Calculated properties

Within rev-vdW-DF2, CuTe5 (space group #63) is found to have a density ρ of 6.82 g cm⁻³ and a density of states at the Fermi level of 0.568 per eV per atom.